Simulation summary

| formula | symmetry | theory | remark | bulk modulus B [GPa] |
|---|---|---|---|---|
| HfTa₂Zr₃N₆ | #187 | PBEsol | - | 296 |
| Zn₂GeSiN₄ | #82 | PET-MAD-S 1.6 (machine-learned potential) | - | 192 |
| Nb₂WMoC₄ | #8 | PET-OMat-S (machine-learned potential) | - | 311 |
| In₄PAs₃ | #121 | LDA | - | 63 |
| CsRbLi3Br5 | Cm | WC | - | 16 |
| ZrMoNbN₃ | #156 | MACE-MPA-0 (machine-learned potential) | - | 243 |
| MgHg₃RhNi | #12 | PET-OMat-S (machine-learned potential) | - | 80 |
| Pt7Ag | Fm-3m | EAM (force field) | - | 273 |
| Sr₂PtSe | #123 | PET-MAD-S 1.6+D3(BJ) (machine-learned potential) | - | 46 |
| TlPbGaH6 | P3m1 | PET-MAD-S 1.6 (machine-learned potential) | doubtful: the cell is unstable against strain in DFT | 20 |
| In₂AlNSb₂ | #156 | HSE06 | - | 58 |
| BeCd2STe2 | I-4m2 | PET-OMAD-S (machine-learned potential) | - | 51 |
| CaOsRuO₆ | #149 | MACE-MPA-0 (machine-learned potential) | - | 71 |
| Mn₂Co₃Al | #65 | PBEsol | - | 221 |
| VAuAl | #194 | HSE12 | not the ground state | 123 |
| RuCo₄Al₅ | #123 | MACE-MPA-0 (machine-learned potential) | - | 187 |
| Sc₂TiGaC | #123 | HSE06 | - | 126 |
| BaZn₂Ni | #166 | PBEsol | - | 54 |
| Sc₃GaN₄ | #65 | r2SCAN | - | 213 |
| In₂GaBAs₄ | #25 | PBEsol | - | 70 |
| LiPbP | #129 | PBEsol | - | 52 |
| Zr2AuCu | P4/mmm | PET-OMat-S (machine-learned potential) | doubtful: it relaxed to a cell whose proportions differ from the given one's by over 8% | 119 |
| PtAgCu₂ | #65 | EAM (force field) | doubtful: it relaxed to a cell whose proportions differ from the given one's by over 8% | 136 |
| Tl2Se5 | I4/m | PBEsol | - | 20 |